HSE06 predicts that MgLiB₃C₃ in R3̄c has a theoretical energy band gap of 0.3 eV.